Calculated properties

Bi2O3 [#167] by r2SCAN shifted to the HSE06 gap → long-wavelength refractive index 2.47, clamped-ion dielectric permittivity ε(∞) 6.08, refractive index at 589 nm 2.60, long-wavelength Δn 0.015, birefringence (λ = 589 nm) 0.035, ν_d 15; vs experiment: Bi2O3 (α, P21/c): refractive index 2.43 (at 589 nm)
Sr2CoSbO6 [#12] by r2SCAN+U shifted to the HSE06 gap → long-wavelength refractive index 2.10, clamped-ion dielectric permittivity ε(∞) 4.42, refractive index at 589 nm 2.22, long-wavelength Δn 0.195, birefringence (λ = 589 nm) 0.273, ν_d 10
Tl3ScNp2Te6 [#12] by r2SCAN+rVV10 shifted to the HSE06 gap → long-wavelength refractive index 3.17, clamped-ion dielectric permittivity ε(∞) 10.1, refractive index at 589 nm 3.46, long-wavelength Δn 0.109, birefringence (λ = 589 nm) 0.462, optical absorption edge at 1 μm⁻¹ (direct transitions only) 1.56 eV
BiAuS2 [#1] by r2SCAN shifted to the HSE06 gap+SOC → long-wavelength refractive index 3.30, clamped-ion dielectric permittivity ε(∞) 10.9, refractive index at 589 nm 3.94, long-wavelength Δn 0.157, birefringence (λ = 589 nm) 0.362, optical absorption edge at 1 μm⁻¹ (direct transitions only) 1.40 eV
Tm3GaO6 [Cmc21] by r2SCAN shifted to the HSE06 gap → long-wavelength refractive index 1.90, clamped-ion dielectric permittivity ε(∞) 3.62, refractive index at 589 nm 1.93, long-wavelength Δn 0.034, birefringence (λ = 589 nm) 0.036, ν_d 50
Ca2P2O7 [#14] by r2SCAN shifted to the HSE06 gap → long-wavelength refractive index 1.61, clamped-ion dielectric permittivity ε(∞) 2.61, refractive index at 589 nm 1.63, long-wavelength Δn 0.006, birefringence (λ = 589 nm) 0.006, ν_d 77; vs experiment: refractive index 1.605 (α, single crystal, at 589 nm, greatest principal value)
orthorhombic CaSiN2 by r2SCAN shifted to the HSE06 gap → long-wavelength refractive index 2.10, clamped-ion dielectric permittivity ε(∞) 4.39, refractive index at 589 nm 2.15, long-wavelength Δn 0.014, birefringence (λ = 589 nm) 0.016, ν_d 31
K2Hf2S5 [#15] by r2SCAN+rVV10 shifted to the HSE06 gap → long-wavelength refractive index 2.25, clamped-ion dielectric permittivity ε(∞) 5.06, refractive index at 589 nm 2.39, long-wavelength Δn 0.060, birefringence (λ = 589 nm) 0.086, ν_d 11
C12H10BiI3N2 [P-1] by r2SCAN+rVV10 shifted to the HSE06 gap → long-wavelength refractive index 2.10, clamped-ion dielectric permittivity ε(∞) 4.40, refractive index at 589 nm 2.26, long-wavelength Δn 0.252, birefringence (λ = 589 nm) 0.335, optical absorption edge at 1 μm⁻¹ (direct transitions only) 2.75 eV
PbSc2S4 [Pnma] by r2SCAN shifted to the HSE06 gap → long-wavelength refractive index 2.82, clamped-ion dielectric permittivity ε(∞) 7.97, refractive index at 589 nm 3.09, long-wavelength Δn 0.040, birefringence (λ = 589 nm) 0.054, optical absorption edge at 1 μm⁻¹ (direct transitions only) 2.88 eV
β-NiUO4 by r2SCAN+U shifted to the HSE06 gap → long-wavelength refractive index 2.27, clamped-ion dielectric permittivity ε(∞) 5.16, refractive index at 589 nm 2.37, long-wavelength Δn 0.221, birefringence (λ = 589 nm) 0.249, ν_d 18
Zn3V2O8 [Cmce] by r2SCAN shifted to the HSE06 gap → long-wavelength refractive index 2.14, clamped-ion dielectric permittivity ε(∞) 4.60, refractive index at 589 nm 2.21, long-wavelength Δn 0.042, birefringence (λ = 589 nm) 0.041, ν_d 23
Na2ZnGe2S6 [#9] by r2SCAN shifted to the HSE06 gap → long-wavelength refractive index 2.15, clamped-ion dielectric permittivity ε(∞) 4.61, refractive index at 589 nm 2.23, long-wavelength Δn 0.036, birefringence (λ = 589 nm) 0.042, ν_d 18
Ca5CdSe6 [C2/m] by r2SCAN+rVV10 shifted to the HSE06 gap → long-wavelength refractive index 2.36, clamped-ion dielectric permittivity ε(∞) 5.55, refractive index at 589 nm 2.49, long-wavelength Δn 0.002, birefringence (λ = 589 nm) 0.003, ν_d 12
ScPuCl6 [#12] by r2SCAN+rVV10 shifted to the HSE06 gap → long-wavelength refractive index 1.78, clamped-ion dielectric permittivity ε(∞) 3.16, refractive index at 589 nm 1.81, long-wavelength Δn 0.088, birefringence (λ = 589 nm) 0.098, ν_d 39
KScGeSe3 [#11] by r2SCAN+rVV10 shifted to the HSE06 gap → long-wavelength refractive index 2.78, clamped-ion dielectric permittivity ε(∞) 7.73, refractive index at 589 nm 3.52, long-wavelength Δn 0.589, birefringence (λ = 589 nm) 1.888, optical absorption edge at 1 μm⁻¹ (direct transitions only) 1.66 eV